monoclinic Br2PtTe (P21/m) by r2SCAN+rVV10 → average electron effective mass 0.43 m_0
tetragonal Ir2Mg2P (P4/mbm) by r2SCAN+SOC → cell volume per atom 16 A^3/atom
monoclinic As3Cd4Cs2K2P (Cm) by HISS → computed energy band gap 0.9 eV
monoclinic O6SrW2 (C2/m), biaxially strained by -1.5% in the (001) plane by HISS+SOC → computed lowest direct bandgap 3.110 eV, ΔE vs. the undeformed cell 6.536 meV atom⁻¹, half-trace of the in-plane stress tensor (compression negative) -5.126 GPa
tetragonal As2Ga2NbTi (P4mm) by DFT (r2SCAN) → cell volume per atom 17 A^3/atom
LaAlO3 (Imma) by HISS → computed energy band gap 5.9 eV; vs observed: LaAlO3 (perovskite, R-3c): band gap = 5.6 eV
rhombohedral ordered In0.2Ga0.8Sb (R3m), at 6 gigapascals by HSE12s → computed lowest direct bandgap 0.896 eV
VTaCB (P-6m2) by DFT (r2SCAN) → density 8.442 g/cm^3, average distance from each atom to its closest neighbor 2.122 Å, unit cell dimension a 3.676 Å, lattice constant c 4.281 Å, average B-site bond length (5 nearest neighbors) 2.130 Å
Al7P5Sb2 (R3m) by DFT (r2SCAN) → average electron effective mass 0.34 m_0
tetragonal Ag2CdO4Si (I-42m) by SevenNet-0 (machine-learned potential) → frequency of the lowest Γ-point optical mode (negative values denote imaginary frequencies) 28.34 cm^-1
hexagonal AgCu (P6/mmm) by hybrid DFT (HSE06) → heat of formation 0.2 eV/atom
tetragonal AlNb3Ru4 (I4/mmm) by SevenNet-0 (machine-learned potential) → G_VRH 29.70 GPa, Young's modulus E in the Hill approximation 85.06 GPa, elastic stiffness constant C11 260.9 GPa, elastic stiffness constant C12 179.9 GPa, elastic stiffness constant C13 190.8 GPa, elastic stiffness constant C33 231.9 GPa
monoclinic CoNb (P2/m) by DFT (r2SCAN) → cell volume per atom 14 A^3/atom
orthorhombic AlV2 (Cmcm), at 9 gigapascals by r2SCAN-L → density of states N(E) averaged over approximately EF ± 0.2 eV 0.848 states/eV per atom
CaLa2PtN (P4/mmm) by DFT (PBEsol) → heat of formation -0.9 eV/atom
KTiF5 (Immm) by DFT (LDA) → heat of formation -3.6 eV/atom